Within r²SCAN+U, CaCuGeO4·H2O [P21/c] is found to have an electric field gradient (EFG) Vzz at calcium nuclei of 1.51 ×10²¹ V/m², a Ca-site field-gradient asymmetry parameter of 0.46, a size of the Ca NMR quadrupolar coupling CQ of 1.49 MHz, a highest pure quadrupole resonance frequency of calcium of 0.312 MHz, an electric field gradient (EFG) Vzz at germanium nuclei of 4.61 ×10²¹ V/m² and a Ge-site field-gradient asymmetry parameter of 0.69.
Within r²SCAN+U, monoclinic CaMnGe2O7 [C2] is found to have an average Ca Bader charge of 1.62 e, an average Mn Bader charge of 2.10 e, an average Ge Bader charge of 2.49 e and an average O Bader charge of -1.24 e.
tetragonal W3Cr2 [P4/mmm] was studied in r2SCAN, where its saturation magnetization equals 0.034 T and its P(EF) equals -25 %.
Within r2SCAN, tetragonal MgRhSn [P4/nmm] (remark: metallic, and in good metals electrons carry most of the heat) is found to have a Pugh's ductility index (B/G) of 2.90, a longitudinal speed of sound of 4.18 km/s, a transverse acoustic velocity of 2.03 km/s, an average sound velocity of 2.28 km/s, a Debye temperature (ΘD) of 252 K and a minimum lattice thermal conductivity κ_min of 0.63 W/(m K).
LaPtAgAl2 [P4/nmm] was studied in r2SCAN, where its computed band gap in the presence of spin-orbit coupling equals 0.00 eV.
Within r²SCAN with spin–orbit coupling, orthorhombic KAgZrSe3 [Cmcm] is found to have a spin-orbit-induced spin splitting in the valence band of 0.00 meV, a VB spin-splitting coefficient α of 0.00 eV Å, a spin-orbit-induced spin splitting in the conduction band of 0.00 meV and a spin-splitting parameter α of the conduction band of 0.00 eV Å.
tetragonal Zr3Te [P4/mmm] was studied in r2SCAN, where its real relative permittivity (n² − k²) at 633 nm equals 1.9 and its imaginary permittivity ε″ at 633 nm equals 21.
Within r2SCAN, cubic TaRhIrCu [F-43m] is found to have an occupation n_5d per Ta atom of 3.8, an occupied Ta 5d band center relative to the Fermi level of -3.94 eV, an occupation n_4d per Rh atom of 8.3, an occupied Rh 4d band center relative to the Fermi level of -3.42 eV, an occupation n_5d per Ir atom of 8.0 and an occupied Ir 5d band center relative to the Fermi level of -3.71 eV.
tetragonal Ti4ZnBi2 [I4/mcm] was studied in r2SCAN, where its mean Ti spin magnetic moment including the spin polarization it induces equals 1.23 μ_B.
Within r2SCAN, tetragonal YHf4Ir5 [P4/mmm] is found to have an absorptive part of the interband relative permittivity at 3 eV of 11 and an absorptive part of the interband relative permittivity at 5 eV of 15.
monoclinic Sc4GeTe2S [P2/m] was studied in r2SCAN, where its R(450 nm) equals 33 %, its R(550 nm) equals 36 %, its R(633 nm) equals 39 % and its R(650 nm) equals 40 %.
Fe3Al [P63/mmc] was studied in r2SCAN, where its electric field gradient (EFG) Vzz at iron nuclei equals 2.67 ×10²¹ V/m², its Fe-site field-gradient asymmetry parameter equals 0.33, its electric field gradient (EFG) Vzz at aluminum nuclei equals 0.15 ×10²¹ V/m², its Al-site field-gradient asymmetry parameter equals 0.00, its size of the Al NMR quadrupolar coupling CQ equals 0.543 MHz and its highest pure quadrupole resonance frequency of aluminum equals 0.163 MHz.
Within r2SCAN, orthorhombic Bi2CuMnS5 [Cmc2_1] is found to have a Bi 6s PDOS at EF (states/eV/Bi atom) of 0.006, a Bi 6p PDOS at EF (states/eV/Bi atom) of 0.047, a Cu 3d PDOS at EF (states/eV/Cu atom) of 0.37, a Mn 3d PDOS at EF (states/eV/Mn atom) of 0.38 and a S 3p PDOS at EF (states/eV/S atom) of 0.26.
Within r2SCAN, cubic Ba2PdCmO6 [Fm-3m] is found to have an absorptive part of the interband relative permittivity at 0.5 eV of 22, an absorptive part of the interband relative permittivity at 0.75 eV of 9.1, an absorptive part of the interband relative permittivity at 1 eV of 3.7, an absorptive part of the interband relative permittivity at 1.25 eV of 1.9, an absorptive part of the interband relative permittivity at 1.5 eV of 2.9 and an absorptive part of the interband relative permittivity at 2 eV of 1.9.
rhombohedral BaCaN [R3m] was studied in r²SCAN+rVV10, where its bulk modulus K equals 29 GPa.
tetragonal TaNb14Fe [P4/mmm] was studied in r2SCAN, where its shear modulus G equals 30.7 GPa, its Young modulus equals 86.9 GPa, its Poisson ratio equals 0.42, its density equals 9.06 g/cm³, its bulk modulus of elasticity equals 172 GPa and its A^U equals 1.7.